Task: estimate the DFT-r2SCAN result for a free-standing (110) nanofilm (thickness 1.91 nm) of ZrSi2 [Cmcm, No. 63] (32-atomic-layer slab with two Si-terminated surfaces, each cleaved 0.37 Å above the underlying Si layer).
Answer: density of states at the Fermi level 0.227 states/(eV atom)

Task: estimate the transition-state theory with Eckart tunneling on r2SCAN-D4//ωB97X-D3(BJ) result for the gas-phase protolysis SiH(CH3)3 + PH3 → CH3Si(CH3)2PH2 + H2 (remark: the same calculation in ωB97M-V missed its lab check on rates).
Answer: log10(k_∞/cm³ molecule⁻¹ s⁻¹) at 100 °C -44.1, log10(k_∞/cm³ molecule⁻¹ s⁻¹) at 200 °C -37.9, log10(k_∞/cm³ molecule⁻¹ s⁻¹) at 300 °C -33.6 and log10(k_∞/cm³ molecule⁻¹ s⁻¹) at 400 °C -30.5

Q: What does r2SCAN on HSE06 geometries give for La on Hf's site next to Mg on Hf's site in HfO2 [Pca21] (charge 0, spin 1/2, about C1 symmetry, nucleus: Hf with 7 O at 2.02 to 2.25 Å, 4.59 Å from the atom with the most spin) (remark: the electron may be partly the host's own; the isotropic part lacks core polarization)?
A: The isotropic hyperfine coupling constant of ¹⁷⁷Hf is 4.84 MHz and the ¹⁷⁷Hf anisotropic hyperfine parameter b (A∥ = a + 2b) is 1.48 MHz.

Task: estimate the RPBE result for an isolated Mn adatom on Cu(111) under 3% biaxial tensile strain (remark: the same calculation in r2SCAN+rVV10 missed its lab check on metal adatoms).
Answer: E_b of the adatom relative to the free atom (negative = bound) -1.999 eV

Task: estimate the rev-vdW-DF2 result for SiH2I2 on clean Al(111) (undissociated, 0.91 molecules/nm²) (remark: the same calculation in r2SCAN+rVV10 missed its lab check).
Answer: adsorption energy, defined as E(adsorbate/surface) − E(surface) − E(free adsorbate) -1.55 eV

Task: estimate the r2SCAN+rVV10 with HSE06 band edges + a hydrogenic model with r2SCAN's band mass result for Zn at an interstitial site in rhombohedral Bi2Se3 [R-3m, No. 166] (best-case growth conditions for incorporation, μ_Zn = -0.93 eV with the elemental standard state as zero) (remark: a lower state may be missing; not checked against measurements).
Answer: charge-state +1 formation energy (E_F at the VB maximum) 0.25 eV and charge-state 0 formation energy (E_F at the VB maximum) 1.06 eV

Q: What does rev-vdW-DF2 give for the band of the Hf-N stretch of NH2 bonded to Hf (one mode per cell) at the reacting site after the step N-Hf(NH2)(NMe2)2* + NH3 → N-Hf(NH2)2(NMe2)* + HNMe2 (earlier: Hf(NMe2)4 binds at N-H and loses NMe2 as HNMe2, then NH3 replaces the grafted group's NMe2 with NH2, releasing HNMe2) on β-Si3N4(0001) functionalized with NH2 at 6.0/nm² and NH at 6.0/nm² (1.5 nm² surface cell) (remark: not checked against measurements; the product may have lower forms; less sure, as it couples to atoms that were held)?
A: The infrared band strength per cell for out-of-plane polarisation is 1.0 km/mol.

Task: estimate the r2SCAN+rVV10 result for a shorted capacitor of polar (Pca21) Hf0.5Zr0.5O2 (001) on Ti-ended TiN(111) and under Mo(110) (8 cation planes thick, ordered alloy, rock-salt TiN and bcc Mo strained to fit the film, abrupt single-domain model, polarization counted from cubic fluorite, polarized toward the top interface, planes counted from the interface that the polarization points away from) (remark: not checked against measurements).
Answer: cation ⟨q_Bader⟩ in cation layer 7 2.66 e and cation ⟨q_Bader⟩ in cation layer 8 2.25 e

Task: estimate the r2SCAN ΔSCF on r2SCAN+rVV10 geometries result for a C atom (bonded to 2 C and N) of intact adsorbed aniline on pristine Cu2O (111) facet (adsorbate coverage of 0.81 per nm²) (remark: not checked against measurements; another termination may be more stable; the surface is metastable, as it has a lower form; includes a rearrangement of the slab).
Answer: initial-state part of the C 1s shift (relative to C bonded to N and 2 C in gaseous aniline) 1.57 eV

Task: estimate the DFT-r2SCAN result for vacancy-mediated migration of Pt in TiSi2 [Cmcm, No. 63] (on the Si site, paired with a V_Si, axes a < c < b) (remark: this method missed its lab check).
Answer: activation energy for diffusion with a frozen-in vacancy concentration 1.59 eV

Q: What does DFT-HSE06 give for an interface-adjacent H interstitial at the coherent Al0.25Ga0.75As/GaAs(001) heterointerface (2.8 Å into the Al0.25Ga0.75As from interface 1, bonded to 1 As + 1 Ga at charge +1, bonded to 1 Al at charge -1, Fermi level at the VBM of GaAs, against H2 molecules) (remark: one site in one model; not checked against measurements)?
A: The formation energy of the 0 charge state is 2.03 eV and the formation energy of the -1 charge state is 2.14 eV.

Q: What does DFT-PBEsol give for the band of the C-O stretch of CO bonded to Ru (the higher in wavenumber of 2 such; one mode per cell) at the reacting site before the step O-Ru(C5H5)(CO)2* + H2O → O-Ru(OH)(CO)2* + CpH (earlier: RuCpEt(CO)2 binds at O-H and loses Et as C2H6) on (101)-oriented alpha-cristobalite SiO2 with 4.9 Q3 Si-OH surface sites per nm² (1.6 nm² surface cell)?
A: The average interatomic distance in the bonds that stretch is 1.155 Å.